Relaxed structures from a DFT study of V on Ta's site at the 1/2⟨111⟩ screw dislocation in Ta (Im-3m)

They can include metastable forms and reference structures, such as a clean host or a free molecule. Learned potentials proposed many of the starting structures, and made any amorphous part.

The defect in the dipole's cell (Ta404V), relaxed in PBEsol with the first 222 atoms held:
405
Lattice="20.1175 -20.9409 1.3583 20.1175 20.9409 -1.3583 0 0 8.5265" pbc="T T T"
Ta 11.43 10.471 -0.601
Ta 15.443 8.143 -0.408
Ta 23.479 8.151 -0.363
Ta 23.48 12.792 -0.355
Ta 19.458 5.823 -0.274
Ta 19.456 10.471 -0.34
Ta 19.476 1.164 -0.065
Ta 6.075 5.815 -0.018
Ta 15.485 -1.178 0.117
Ta 10.098 3.543 0.249
Ta 4.705 -1.177 0.336
Ta 10.095 8.146 0.263
Ta 11.452 -3.509 0.509
Ta 14.115 5.815 0.529
Ta 14.104 10.471 0.475
Ta 26.17 12.791 0.496
Ta 11.443 -8.153 0.598
Ta 18.118 8.146 0.607
Ta 22.138 10.472 0.596
Ta 8.746 1.156 0.714
Ta 4.737 3.485 0.741
Ta 22.137 5.828 0.661
Ta 22.138 15.115 0.682
Ta 18.129 3.491 0.756
Ta 7.401 -5.836 0.891
Ta 14.124 1.143 0.868
Ta 18.154 -1.172 1.024
Ta 22.176 -3.49 1.143
Ta 8.749 5.826 1.104
Ta 18.168 -5.827 1.238
Ta 3.366 -3.504 1.169
Ta 7.351 -1.213 1.179
Ta 22.187 -12.796 1.279
Ta 22.187 -8.145 1.292
Ta 14.141 -3.52 1.258
Ta 26.201 -10.47 1.424
Ta 14.135 -8.151 1.41
Ta 12.771 8.145 1.365
Ta 12.771 3.489 1.484
Ta 16.779 10.472 1.513
Ta 24.824 10.471 1.48
Ta 10.095 -5.832 1.634
Ta 10.096 -1.192 1.639
Ta 16.785 5.818 1.579
Ta 20.797 8.15 1.568
Ta 20.796 12.794 1.581
Ta 24.825 15.109 1.56
Ta 20.803 3.499 1.711
Ta 16.803 1.158 1.829
Ta 7.421 3.49 1.853
Ta 6.049 -3.521 2.023
Ta 20.829 -1.164 1.964
Ta 16.823 -3.507 2.117
Ta 12.84 -1.213 2.105
Ta 20.849 -10.471 2.239
Ta 20.847 -5.822 2.173
Ta 11.442 5.825 2.249
Ta 11.43 10.471 2.241
Ta 24.862 -12.799 2.291
Ta 16.826 -8.151 2.261
Ta 24.862 -8.143 2.306
Ta 12.789 -5.837 2.379
Ta 6.066 1.143 2.444
Ta 15.443 8.143 2.435
Ta 28.875 -10.47 2.5
Ta 23.479 8.151 2.48
Ta 19.456 10.471 2.502
Ta 23.48 12.792 2.488
Ta 11.444 1.152 2.59
Ta 15.453 3.483 2.594
Ta 19.458 5.823 2.568
Ta 8.746 -8.153 2.663
Ta 8.739 -3.509 2.764
Ta 19.476 1.164 2.777
Ta 6.075 5.815 2.825
Ta 19.502 -3.498 3.03
Ta 15.485 -1.178 2.959
Ta 23.519 -15.124 3.134
Ta 10.098 3.543 3.091
Ta 10.095 8.146 3.105
Ta 23.526 -10.471 3.228
Ta 19.508 -8.149 3.173
Ta 15.482 -5.833 3.197
Ta 23.52 -5.817 3.162
Ta 4.705 -1.177 3.178
Ta 14.104 10.471 3.317
Ta 26.17 12.791 3.339
Ta 27.534 -12.796 3.361
Ta 11.443 -8.153 3.44
Ta 11.452 -3.509 3.352
Ta 14.115 5.815 3.371
Ta 18.118 8.146 3.449
Ta 22.138 10.472 3.438
Ta 22.137 5.828 3.503
Ta 22.138 15.115 3.524
Ta 8.746 1.156 3.556
Ta 4.737 3.485 3.583
Ta 18.129 3.491 3.598
Ta 7.401 -5.836 3.733
Ta 14.124 1.143 3.71
Ta 18.154 -1.172 3.866
Ta 8.749 5.826 3.946
Ta 3.366 -3.504 4.011
Ta 22.176 -3.49 3.985
Ta 7.351 -1.213 4.021
Ta 22.187 -12.796 4.121
Ta 22.187 -8.145 4.134
Ta 18.168 -5.827 4.08
Ta 14.141 -3.52 4.1
Ta 12.771 8.145 4.207
Ta 26.201 -10.47 4.266
Ta 14.135 -8.151 4.252
Ta 12.771 3.489 4.326
Ta 24.824 10.471 4.322
Ta 16.785 5.818 4.422
Ta 20.797 8.15 4.41
Ta 16.779 10.472 4.355
Ta 20.796 12.794 4.423
Ta 24.825 15.109 4.402
Ta 10.095 -5.832 4.476
Ta 10.096 -1.192 4.481
Ta 20.803 3.499 4.553
Ta 16.803 1.158 4.671
Ta 7.421 3.49 4.695
Ta 20.829 -1.164 4.806
Ta 6.049 -3.521 4.865
Ta 12.84 -1.213 4.947
Ta 20.846 -5.822 5.015
Ta 16.823 -3.507 4.959
Ta 24.862 -12.799 5.134
Ta 20.849 -10.471 5.081
Ta 16.826 -8.151 5.103
Ta 24.862 -8.143 5.149
Ta 11.441 5.825 5.091
Ta 11.43 10.471 5.083
Ta 12.789 -5.837 5.221
Ta 28.875 -10.47 5.342
Ta 6.066 1.143 5.286
Ta 15.443 8.143 5.277
Ta 23.479 8.151 5.322
Ta 19.456 10.471 5.344
Ta 23.48 12.792 5.33
Ta 11.444 1.152 5.432
Ta 15.453 3.483 5.436
Ta 19.458 5.823 5.41
Ta 8.746 -8.153 5.505
Ta 8.739 -3.509 5.606
Ta 19.476 1.164 5.619
Ta 6.075 5.815 5.667
Ta 15.485 -1.178 5.801
Ta 19.502 -3.498 5.872
Ta 10.098 3.543 5.934
Ta 10.094 8.146 5.947
Ta 23.519 -15.124 5.976
Ta 19.508 -8.149 6.015
Ta 15.482 -5.833 6.039
Ta 23.52 -5.817 6.004
Ta 4.705 -1.177 6.02
Ta 23.526 -10.471 6.07
Ta 27.534 -12.796 6.204
Ta 11.452 -3.509 6.194
Ta 14.115 5.815 6.213
Ta 14.104 10.471 6.159
Ta 26.17 12.791 6.181
Ta 11.443 -8.153 6.282
Ta 22.137 5.828 6.345
Ta 18.118 8.146 6.291
Ta 22.138 10.472 6.28
Ta 8.746 1.156 6.398
Ta 4.736 3.485 6.425
Ta 18.129 3.491 6.441
Ta 22.138 15.115 6.365
Ta 7.401 -5.836 6.575
Ta 14.124 1.143 6.553
Ta 18.154 -1.172 6.708
Ta 22.176 -3.49 6.827
Ta 8.749 5.826 6.788
Ta 18.168 -5.827 6.922
Ta 3.366 -3.504 6.854
Ta 14.141 -3.52 6.942
Ta 7.351 -1.213 6.863
Ta 22.187 -12.796 6.963
Ta 22.187 -8.145 6.976
Ta 12.771 8.145 7.049
Ta 26.201 -10.47 7.108
Ta 14.135 -8.151 7.094
Ta 12.771 3.489 7.168
Ta 16.779 10.472 7.197
Ta 24.824 10.471 7.163
Ta 24.825 15.109 7.244
Ta 10.095 -5.832 7.318
Ta 10.096 -1.192 7.323
Ta 16.785 5.818 7.263
Ta 20.797 8.15 7.252
Ta 20.796 12.794 7.264
Ta 20.803 3.499 7.395
Ta 16.803 1.158 7.513
Ta 7.421 3.49 7.536
Ta 20.829 -1.164 7.649
Ta 6.049 -3.521 7.707
Ta 16.823 -3.507 7.802
Ta 12.839 -1.213 7.789
Ta 20.849 -10.471 7.924
Ta 16.826 -8.151 7.946
Ta 20.847 -5.822 7.858
Ta 11.442 5.825 7.933
Ta 24.862 -12.799 7.976
Ta 24.862 -8.143 7.991
Ta 12.789 -5.837 8.063
Ta 6.066 1.143 8.128
Ta 28.875 -10.47 8.185
Ta 8.746 -8.153 8.347
Ta 11.444 1.152 8.274
Ta 15.453 3.483 8.277
Ta 8.739 -3.509 8.448
Ta 19.502 -3.498 8.715
Ta 23.519 -15.124 8.819
Ta 23.52 -5.817 8.846
Ta 23.526 -10.471 8.913
Ta 19.508 -8.149 8.858
Ta 15.482 -5.833 8.882
Ta 27.534 -12.796 9.046
Ta 20.802 17.444 -1.095
Ta 27.517 10.47 -0.531
Ta 15.442 12.802 -0.393
Ta 23.486 3.506 -0.217
Ta 19.459 15.122 -0.248
Ta 34.231 3.476 -0.109
Ta 19.47 19.781 -0.011
Ta 30.294 1.202 0.251
Ta 30.214 5.828 0.265
Ta 27.546 -3.48 0.414
Ta 36.911 -1.152 0.41
Ta 27.535 -8.142 0.534
Ta 26.172 8.15 0.489
Ta 26.174 3.516 0.642
Ta 18.118 12.798 0.62
V 32.983 1.234 0.726
Ta 31.557 -5.816 0.794
Ta 18.125 17.455 0.797
Ta 22.154 1.172 0.875
Ta 26.194 -1.137 1.029
Ta 32.906 5.826 1.008
Ta 18.161 -15.119 1.218
Ta 35.566 -3.477 1.158
Ta 31.606 -1.094 1.181
Ta 18.167 -10.473 1.304
Ta 28.864 8.153 1.3
Ta 14.135 -12.797 1.403
Ta 26.195 -5.81 1.369
Ta 28.868 3.504 1.389
Ta 12.771 12.799 1.378
Ta 3.383 1.16 1.488
Ta 35.546 1.178 1.549
Ta 24.826 5.832 1.544
Ta 10.095 -10.471 1.628
Ta 30.212 -8.141 1.635
Ta 30.225 -3.516 1.642
Ta 16.786 15.127 1.607
Ta 20.801 17.445 1.747
Ta 24.825 1.178 1.783
Ta 20.825 -19.777 1.908
Ta 34.231 -5.81 1.915
Ta 31.587 3.485 1.963
Ta 16.811 -17.443 2.088
Ta 20.843 -15.121 2.147
Ta 24.858 -3.48 2.146
Ta 28.879 -1.14 2.141
Ta 31.559 8.15 2.078
Ta 16.823 -12.795 2.254
Ta 2.032 -1.17 2.281
Ta 34.235 -1.131 2.299
Ta 27.517 10.471 2.311
Ta 12.789 -10.473 2.43
Ta 27.521 5.835 2.362
Ta 15.443 12.801 2.449
Ta 28.87 -5.816 2.489
Ta 38.252 1.173 2.452
Ta 27.463 1.211 2.646
Ta 23.484 3.507 2.625
Ta 19.459 15.122 2.594
Ta 34.253 3.515 2.722
Ta 19.471 19.781 2.83
Ta 32.886 -3.482 2.884
Ta 23.505 -1.158 2.913
Ta 19.494 -17.445 2.993
Ta 30.203 1.195 3.099
Ta 30.214 5.827 3.103
Ta 15.477 -15.114 3.182
Ta 19.507 -12.795 3.161
Ta 15.481 -10.473 3.262
Ta 27.542 -3.484 3.252
Ta 36.909 -1.153 3.251
Ta 26.171 8.151 3.33
Ta 27.535 -8.142 3.375
Ta 32.942 1.205 3.519
Ta 26.167 3.521 3.485
Ta 18.118 12.797 3.462
Ta 31.558 -5.824 3.634
Ta 18.128 17.454 3.64
Ta 22.152 1.172 3.718
Ta 32.902 5.829 3.85
Ta 22.172 -17.451 3.944
Ta 26.183 -1.143 3.873
Ta 35.567 -3.48 4.003
Ta 31.554 -1.154 4.019
Ta 18.162 -15.118 4.06
Ta 18.167 -10.473 4.146
Ta 28.865 8.153 4.142
Ta 14.134 -12.795 4.246
Ta 26.193 -5.813 4.21
Ta 28.855 3.511 4.234
Ta 12.771 12.798 4.221
Ta 3.383 1.16 4.33
Ta 35.582 1.177 4.4
Ta 24.825 5.833 4.386
Ta 16.786 15.128 4.449
Ta 10.095 -10.471 4.47
Ta 30.211 -8.145 4.477
Ta 30.21 -3.541 4.485
Ta 24.822 1.179 4.627
Ta 20.802 17.444 4.589
Ta 20.823 -19.777 4.749
Ta 34.231 -5.814 4.757
Ta 31.568 3.496 4.815
Ta 16.814 -17.44 4.932
Ta 31.56 8.152 4.919
Ta 20.843 -15.121 4.989
Ta 24.854 -3.482 4.989
Ta 28.858 -1.151 4.986
Ta 16.824 -12.794 5.098
Ta 2.033 -1.171 5.122
Ta 34.227 -1.134 5.145
Ta 27.518 5.837 5.205
Ta 27.517 10.471 5.153
Ta 12.789 -10.472 5.272
Ta 28.865 -5.822 5.332
Ta 38.262 1.171 5.297
Ta 15.443 12.801 5.292
Ta 19.459 15.121 5.436
Ta 27.469 1.215 5.487
Ta 23.482 3.507 5.468
Ta 34.247 3.508 5.566
Ta 32.887 -3.491 5.726
Ta 19.471 19.78 5.673
Ta 19.497 -17.444 5.835
Ta 23.504 -1.157 5.756
Ta 30.215 1.188 5.938
Ta 30.212 5.83 5.946
Ta 15.476 -15.115 6.027
Ta 19.508 -12.795 6.004
Ta 15.48 -10.473 6.104
Ta 27.535 -3.485 6.096
Ta 36.911 -1.156 6.095
Ta 27.534 -8.143 6.217
Ta 26.171 8.151 6.173
Ta 26.168 3.521 6.328
Ta 18.118 12.797 6.304
Ta 31.558 -5.825 6.477
Ta 32.94 1.21 6.455
Ta 18.126 17.454 6.481
Ta 22.154 1.173 6.56
Ta 26.188 -1.138 6.717
Ta 32.904 5.826 6.693
Ta 22.173 -17.451 6.785
Ta 35.566 -3.477 6.846
Ta 18.163 -15.117 6.903
Ta 31.556 -1.167 6.858
Ta 18.167 -10.473 6.988
Ta 28.864 8.153 6.985
Ta 14.135 -12.795 7.089
Ta 26.192 -5.812 7.053
Ta 28.863 3.505 7.076
Ta 12.771 12.8 7.063
Ta 3.384 1.16 7.172
Ta 35.592 1.179 7.245
Ta 24.826 5.832 7.229
Ta 10.095 -10.471 7.312
Ta 30.212 -8.143 7.32
Ta 30.205 -3.545 7.327
Ta 16.786 15.128 7.291
Ta 24.831 1.18 7.47
Ta 20.826 -19.777 7.59
Ta 34.231 -5.81 7.6
Ta 31.575 3.502 7.66
Ta 16.814 -17.441 7.771
Ta 20.843 -15.121 7.832
Ta 24.858 -3.479 7.832
Ta 28.879 -1.138 7.832
Ta 31.56 8.148 7.762
Ta 16.822 -12.797 7.94
Ta 2.033 -1.171 7.965
Ta 34.228 -1.112 7.997
Ta 27.521 5.835 8.047
Ta 12.79 -10.474 8.115
Ta 38.264 1.172 8.142
Ta 28.865 -5.821 8.176
Ta 27.499 1.215 8.331
Ta 32.886 -3.476 8.571
Ta 23.507 -1.156 8.597
Ta 19.495 -17.444 8.678
Ta 19.507 -12.795 8.846
Ta 15.472 -15.124 8.872
Ta 15.481 -10.473 8.946
Ta 22.173 -17.451 9.628

The defect in the dipole's cell (Ta404V), relaxed in PBEsol with the first 222 atoms held:
405
Lattice="20.1175 -20.9409 1.3583 20.1175 20.9409 -1.3583 0 0 8.5265" pbc="T T T"
Ta 20.804 17.443 -1.094
Ta 11.43 10.471 -0.601
Ta 15.443 8.143 -0.408
Ta 23.48 12.792 -0.355
Ta 19.458 5.823 -0.274
Ta 19.456 10.471 -0.34
Ta 19.46 15.12 -0.248
Ta 6.075 5.815 -0.018
Ta 15.485 -1.178 0.117
Ta 10.098 3.543 0.249
Ta 4.705 -1.177 0.336
Ta 10.095 8.146 0.263
Ta 11.452 -3.509 0.509
Ta 14.115 5.815 0.529
Ta 14.104 10.471 0.475
Ta 26.17 12.791 0.496
Ta 11.443 -8.153 0.598
Ta 18.118 8.146 0.607
Ta 22.138 10.472 0.596
Ta 18.118 12.797 0.62
Ta 8.746 1.156 0.714
Ta 4.737 3.485 0.741
Ta 22.138 15.115 0.682
Ta 18.129 3.491 0.756
Ta 7.401 -5.836 0.891
Ta 14.124 1.143 0.868
Ta 18.154 -1.172 1.024
Ta 8.749 5.826 1.104
Ta 18.168 -5.827 1.238
Ta 3.366 -3.504 1.169
Ta 7.351 -1.213 1.179
Ta 22.187 -12.796 1.279
Ta 18.167 -10.471 1.303
Ta 22.187 -8.145 1.292
Ta 14.141 -3.52 1.258
Ta 26.201 -10.47 1.424
Ta 14.135 -8.151 1.41
Ta 12.771 8.145 1.365
Ta 3.385 1.16 1.489
Ta 12.771 3.489 1.484
Ta 16.779 10.472 1.513
Ta 10.095 -5.832 1.634
Ta 10.096 -1.192 1.639
Ta 16.785 5.818 1.579
Ta 20.797 8.15 1.568
Ta 20.796 12.794 1.581
Ta 24.825 15.109 1.56
Ta 20.804 17.443 1.748
Ta 16.803 1.158 1.829
Ta 7.421 3.49 1.853
Ta 6.049 -3.521 2.023
Ta 20.845 -15.119 2.147
Ta 16.823 -3.507 2.117
Ta 12.84 -1.213 2.105
Ta 20.849 -10.471 2.239
Ta 20.847 -5.822 2.173
Ta 11.442 5.825 2.249
Ta 11.43 10.471 2.241
Ta 24.862 -12.799 2.291
Ta 16.826 -8.151 2.261
Ta 2.035 -1.172 2.281
Ta 12.789 -5.837 2.379
Ta 6.066 1.143 2.444
Ta 15.443 8.143 2.435
Ta 28.875 -10.47 2.5
Ta 19.456 10.471 2.502
Ta 23.48 12.792 2.488
Ta 11.444 1.152 2.59
Ta 15.453 3.483 2.594
Ta 19.458 5.823 2.568
Ta 19.46 15.12 2.594
Ta 8.746 -8.153 2.663
Ta 8.739 -3.509 2.764
Ta 6.075 5.815 2.825
Ta 19.502 -3.498 3.03
Ta 15.485 -1.178 2.959
Ta 23.519 -15.124 3.134
Ta 10.098 3.543 3.091
Ta 10.095 8.146 3.105
Ta 19.509 -12.793 3.16
Ta 23.526 -10.471 3.228
Ta 19.508 -8.149 3.173
Ta 15.482 -5.833 3.197
Ta 4.705 -1.177 3.178
Ta 14.104 10.471 3.317
Ta 26.17 12.791 3.339
Ta 27.534 -12.796 3.361
Ta 11.443 -8.153 3.44
Ta 11.452 -3.509 3.352
Ta 14.115 5.815 3.371
Ta 18.118 8.146 3.449
Ta 22.138 10.472 3.438
Ta 18.118 12.796 3.462
Ta 22.138 15.115 3.524
Ta 8.746 1.156 3.556
Ta 4.737 3.485 3.583
Ta 18.129 3.491 3.598
Ta 7.401 -5.836 3.733
Ta 14.124 1.143 3.71
Ta 22.175 -17.45 3.944
Ta 18.154 -1.172 3.866
Ta 8.749 5.826 3.946
Ta 3.366 -3.504 4.011
Ta 7.351 -1.213 4.021
Ta 22.187 -12.796 4.121
Ta 18.167 -10.471 4.145
Ta 22.187 -8.145 4.134
Ta 18.168 -5.827 4.08
Ta 14.141 -3.52 4.1
Ta 12.771 8.145 4.207
Ta 26.201 -10.47 4.266
Ta 14.135 -8.151 4.252
Ta 3.385 1.16 4.331
Ta 12.771 3.489 4.326
Ta 16.785 5.818 4.422
Ta 20.797 8.15 4.41
Ta 16.779 10.472 4.355
Ta 20.796 12.794 4.423
Ta 24.825 15.109 4.402
Ta 10.095 -5.832 4.476
Ta 10.096 -1.192 4.481
Ta 20.804 17.443 4.59
Ta 16.803 1.158 4.671
Ta 7.421 3.49 4.695
Ta 6.049 -3.521 4.865
Ta 12.84 -1.213 4.947
Ta 20.845 -15.119 4.989
Ta 20.846 -5.822 5.015
Ta 16.823 -3.507 4.959
Ta 24.862 -12.799 5.134
Ta 20.849 -10.471 5.081
Ta 16.826 -8.151 5.103
Ta 2.035 -1.172 5.123
Ta 11.441 5.825 5.091
Ta 11.43 10.471 5.083
Ta 12.789 -5.837 5.221
Ta 28.875 -10.47 5.342
Ta 6.066 1.143 5.286
Ta 15.443 8.143 5.277
Ta 19.456 10.471 5.344
Ta 23.48 12.792 5.33
Ta 11.444 1.152 5.432
Ta 15.453 3.483 5.436
Ta 19.458 5.823 5.41
Ta 19.46 15.12 5.436
Ta 8.746 -8.153 5.505
Ta 8.739 -3.509 5.606
Ta 6.075 5.815 5.667
Ta 15.485 -1.178 5.801
Ta 19.502 -3.498 5.872
Ta 10.098 3.543 5.934
Ta 10.094 8.146 5.947
Ta 23.519 -15.124 5.976
Ta 19.509 -12.793 6.002
Ta 19.508 -8.149 6.015
Ta 15.482 -5.833 6.039
Ta 4.705 -1.177 6.02
Ta 23.526 -10.471 6.07
Ta 27.534 -12.796 6.204
Ta 11.452 -3.509 6.194
Ta 14.115 5.815 6.213
Ta 14.104 10.471 6.159
Ta 26.17 12.791 6.181
Ta 11.443 -8.153 6.282
Ta 18.118 8.146 6.291
Ta 22.138 10.472 6.28
Ta 18.118 12.796 6.304
Ta 8.746 1.156 6.398
Ta 4.736 3.485 6.425
Ta 18.129 3.491 6.441
Ta 22.138 15.115 6.365
Ta 7.401 -5.836 6.575
Ta 14.124 1.143 6.553
Ta 18.154 -1.172 6.708
Ta 22.175 -17.45 6.786
Ta 8.749 5.826 6.788
Ta 18.168 -5.827 6.922
Ta 3.366 -3.504 6.854
Ta 14.141 -3.52 6.942
Ta 7.351 -1.213 6.863
Ta 22.187 -12.796 6.963
Ta 18.167 -10.471 6.987
Ta 22.187 -8.145 6.976
Ta 12.771 8.145 7.049
Ta 26.201 -10.47 7.108
Ta 14.135 -8.151 7.094
Ta 3.385 1.16 7.173
Ta 12.771 3.489 7.168
Ta 16.779 10.472 7.197
Ta 24.825 15.109 7.244
Ta 10.095 -5.832 7.318
Ta 10.096 -1.192 7.323
Ta 16.785 5.818 7.263
Ta 20.797 8.15 7.252
Ta 20.796 12.794 7.264
Ta 16.803 1.158 7.513
Ta 7.421 3.49 7.536
Ta 6.049 -3.521 7.707
Ta 20.845 -15.119 7.831
Ta 16.823 -3.507 7.802
Ta 12.839 -1.213 7.789
Ta 20.849 -10.471 7.924
Ta 16.826 -8.151 7.946
Ta 20.847 -5.822 7.858
Ta 11.442 5.825 7.933
Ta 24.862 -12.799 7.976
Ta 2.035 -1.172 7.965
Ta 12.789 -5.837 8.063
Ta 6.066 1.143 8.128
Ta 28.875 -10.47 8.185
Ta 8.746 -8.153 8.347
Ta 11.444 1.152 8.274
Ta 15.453 3.483 8.277
Ta 8.739 -3.509 8.448
Ta 19.502 -3.498 8.715
Ta 23.519 -15.124 8.819
Ta 19.508 -12.793 8.845
Ta 23.526 -10.471 8.913
Ta 19.508 -8.149 8.858
Ta 15.482 -5.833 8.882
Ta 27.534 -12.796 9.046
Ta 22.175 -17.45 9.629
Ta 27.518 10.469 -0.531
Ta 23.482 8.149 -0.362
Ta 15.443 12.801 -0.393
Ta 23.49 3.504 -0.214
Ta 19.479 1.164 -0.064
Ta 34.245 3.513 -0.13
Ta 19.473 19.779 -0.012
Ta 23.512 -1.154 0.075
V 30.207 1.203 0.263
Ta 30.21 5.821 0.265
Ta 27.543 -3.477 0.418
Ta 36.911 -1.156 0.404
Ta 27.535 -8.141 0.535
Ta 26.172 8.149 0.489
Ta 26.177 3.513 0.646
Ta 32.888 1.219 0.692
Ta 22.14 5.826 0.662
Ta 31.556 -5.819 0.794
Ta 18.127 17.454 0.794
Ta 22.158 1.172 0.879
Ta 26.195 -1.135 1.037
Ta 32.901 5.832 1.006
Ta 22.18 -3.488 1.145
Ta 18.164 -15.116 1.215
Ta 35.561 -3.479 1.154
Ta 31.528 -1.121 1.163
Ta 28.863 8.149 1.301
Ta 14.133 -12.793 1.402
Ta 26.193 -5.811 1.37
Ta 28.874 3.476 1.379
Ta 12.771 12.799 1.379
Ta 35.578 1.178 1.547
Ta 24.828 5.831 1.546
Ta 24.825 10.47 1.479
Ta 10.094 -10.472 1.628
Ta 30.212 -8.142 1.636
Ta 16.785 15.127 1.606
Ta 30.213 -3.529 1.651
Ta 20.806 3.498 1.713
Ta 24.827 1.177 1.79
Ta 20.827 -19.777 1.906
Ta 34.229 -5.811 1.915
Ta 20.832 -1.163 1.967
Ta 31.561 3.503 1.977
Ta 16.815 -17.44 2.083
Ta 31.558 8.148 2.078
Ta 24.859 -3.48 2.15
Ta 28.862 -1.144 2.16
Ta 16.823 -12.793 2.253
Ta 24.863 -8.142 2.307
Ta 34.223 -1.134 2.282
Ta 27.517 10.47 2.311
Ta 12.788 -10.473 2.43
Ta 27.521 5.827 2.36
Ta 15.443 12.8 2.449
Ta 28.866 -5.82 2.493
Ta 38.264 1.172 2.454
Ta 23.481 8.15 2.48
Ta 23.486 3.506 2.628
Ta 27.462 1.211 2.66
Ta 34.251 3.52 2.71
Ta 19.478 1.164 2.778
Ta 19.474 19.778 2.829
Ta 32.883 -3.482 2.884
Ta 23.507 -1.157 2.919
Ta 19.498 -17.443 2.991
Ta 30.217 1.193 3.052
Ta 30.208 5.823 3.107
Ta 15.477 -15.112 3.177
Ta 23.521 -5.816 3.163
Ta 36.914 -1.155 3.243
Ta 15.48 -10.472 3.261
Ta 27.537 -3.487 3.262
Ta 26.173 8.148 3.331
Ta 27.535 -8.142 3.377
Ta 32.95 1.212 3.54
Ta 26.168 3.521 3.491
Ta 22.139 5.827 3.504
Ta 31.557 -5.82 3.636
Ta 18.129 17.452 3.637
Ta 22.153 1.173 3.723
Ta 26.186 -1.142 3.882
Ta 32.901 5.832 3.851
Ta 22.178 -3.489 3.987
Ta 35.567 -3.481 3.996
Ta 31.551 -1.15 4.009
Ta 18.165 -15.115 4.057
Ta 28.864 8.15 4.142
Ta 14.134 -12.791 4.244
Ta 26.192 -5.812 4.213
Ta 28.859 3.498 4.229
Ta 12.77 12.799 4.221
Ta 24.826 10.47 4.322
Ta 35.596 1.178 4.393
Ta 24.825 5.833 4.388
Ta 16.786 15.126 4.448
Ta 10.094 -10.473 4.47
Ta 30.211 -8.143 4.478
Ta 30.209 -3.537 4.493
Ta 24.826 1.18 4.635
Ta 20.804 3.499 4.556
Ta 20.827 -19.777 4.748
Ta 34.231 -5.813 4.758
Ta 20.831 -1.164 4.809
Ta 31.562 3.497 4.822
Ta 16.82 -17.437 4.924
Ta 31.559 8.15 4.921
Ta 24.855 -3.479 4.993
Ta 28.871 -1.144 5.005
Ta 16.824 -12.792 5.095
Ta 24.863 -8.141 5.149
Ta 34.236 -1.144 5.128
Ta 27.52 5.833 5.203
Ta 27.517 10.47 5.153
Ta 12.789 -10.472 5.272
Ta 28.865 -5.82 5.336
Ta 38.27 1.172 5.295
Ta 23.481 8.151 5.322
Ta 15.443 12.8 5.291
Ta 27.473 1.212 5.498
Ta 23.484 3.507 5.471
Ta 19.479 1.164 5.621
Ta 34.255 3.521 5.551
Ta 32.884 -3.489 5.725
Ta 19.473 19.778 5.672
Ta 19.5 -17.442 5.833
Ta 23.508 -1.153 5.762
Ta 15.479 -15.109 6.02
Ta 23.521 -5.815 6.005
Ta 30.202 1.194 5.999
Ta 30.213 5.823 5.95
Ta 15.48 -10.472 6.104
Ta 27.538 -3.481 6.103
Ta 36.916 -1.159 6.087
Ta 27.535 -8.142 6.219
Ta 26.172 8.15 6.173
Ta 26.171 3.519 6.332
Ta 22.14 5.827 6.347
Ta 32.961 1.211 6.378
Ta 31.556 -5.821 6.48
Ta 18.127 17.452 6.479
Ta 22.159 1.173 6.564
Ta 26.198 -1.134 6.727
Ta 32.901 5.827 6.694
Ta 22.18 -3.487 6.829
Ta 35.564 -3.482 6.839
Ta 18.166 -15.115 6.9
Ta 31.559 -1.151 6.854
Ta 28.865 8.148 6.985
Ta 14.133 -12.793 7.087
Ta 26.193 -5.81 7.056
Ta 28.86 3.504 7.075
Ta 12.77 12.799 7.063
Ta 35.595 1.176 7.238
Ta 24.828 5.83 7.231
Ta 24.826 10.47 7.164
Ta 10.095 -10.473 7.313
Ta 30.211 -8.142 7.32
Ta 30.204 -3.53 7.336
Ta 16.785 15.127 7.29
Ta 20.806 3.498 7.397
Ta 24.843 1.179 7.481
Ta 20.828 -19.777 7.591
Ta 34.229 -5.812 7.6
Ta 20.832 -1.163 7.651
Ta 31.546 3.475 7.674
Ta 16.818 -17.437 7.767
Ta 24.861 -3.477 7.835
Ta 31.56 8.148 7.762
Ta 16.823 -12.793 7.937
Ta 28.892 -1.117 7.852
Ta 24.863 -8.141 7.991
Ta 34.226 -1.136 7.973
Ta 27.521 5.832 8.048
Ta 12.789 -10.472 8.114
Ta 38.265 1.171 8.14
Ta 28.866 -5.818 8.178
Ta 27.532 1.218 8.346
Ta 32.877 -3.479 8.569
Ta 19.499 -17.443 8.676
Ta 23.522 -5.815 8.847
Ta 15.477 -15.111 8.862
Ta 15.48 -10.472 8.946
